First-principles data

adsorbed CHCHCHCHC(CH)O on Ir(211) / RPBE//rev-vdW-DF2 (remark: the same calculation in rev-vdW-DF2 missed its lab check) / E$_{form}$ (ref. CH$_4$(g), H$_2$O(g), H$_2$(g)): 7.36 eV
interstitial N$_2$ molecule in InGaZnO$_4$ (amorphous, low density, 5.53 g/cm³), void-adjacent site where it sits as molecular N$_2$ in charge state 0, neither N bonded to a metal, E$_F$ at the CBM, relative to N$_2$ gas / HSE06 (relaxed in HSE06) (remark: a learned potential made the glass; not checked against measurements; without dispersion; one site in one model) / defect formation energy, q = 0: 0.12 eV
CH$_2$CHCHC* on mixed Ru/Si-terminated RuSi(110) (CsCl structure) / optB88-vdW//rev-vdW-DF2 (remark: the same calculation in rev-vdW-DF2 missed its lab check) / ΔE$_f$ [CH$_4$(g)/H$_2$(g) reference]: 4.37 eV
CH$_3$CH(CH$_3$)C(CH$_3$)CH$_3$ adsorbate on RuAl(100), Al-terminated / r²SCAN+rVV10//rev-vdW-DF2 (remark: the same calculation in rev-vdW-DF2 missed its lab check) / ΔE$_f$ [CH$_4$(g)/H$_2$(g) reference]: 3.74 eV